DFT results

r²SCAN run on S₂Sr (C2/c), (0 1 0) surface plane, film 11.2 angstroms in thickness finished: surface energy = 0.79 J/m2
HSE06 run on BaPt₃ (R-3m) (remark: doubtful) finished: mean Fermi velocity = 7.038 10⁵ m/s
LDA run on GeSi₆Sn₅ (Cm) finished: density of states within about 0.4 eV of the Fermi level = 0.121 states/eV per atom
optB88-vdW run on ThSi2-type Si₂Y (I4₁/amd), Ce incorporated on the Y sublattice, 1/10 substitution finished: density of states within about 0.4 eV of the Fermi level = 0.566 states/eV per atom
r²SCAN run on B2 AlNi, Re incorporated on the Ni sublattice, 1/16 substitution finished: lattice constant a = 2.879 Å, mean distance from the doped site to its 8 nearest neighbours = 2.538 Å, change in volume per atom = 1.683 %
WC run on TaV₅ (P2/m) finished: calculated band gap = 0.00 eV
r²SCAN run on La₃Se₄ (I-43d), I incorporated on the Se sublattice, 1/16 substitution finished: substitution energy = 1.93 eV
r²SCAN run on Hf3TiBi2P2 (P3m1), O substituting for P (next to 3 Hf and 3 Ti), 25% O finished: density of states within about 0.4 eV of the Fermi level = 0.453 states/eV per atom
PBEsol run on Mg3ZnAg2F10 (Cm) finished: bulk modulus = 73 GPa
r²SCAN run on BiNiTe (P3m1), (11-20) surface plane, film 8.0 angstroms in thickness finished: mean distance to the nearest neighbour = 2.507 Å, distance between the film's outermost nuclei = 6.348 Å, shortest distance between two atoms = 2.428 Å
HLE16 run on AgC₄N₃ (Ima2), freestanding sheet, 1-layer slab (remark: doubtful) finished: mean electron mass = 3.39 m_e
PBEsol run on Ir₂Ta (I4₁/amd), (1 0 1) surface plane, film 7.7 angstroms in thickness finished: density of states within about 0.2 eV of the Fermi level = 0.741 states/eV per atom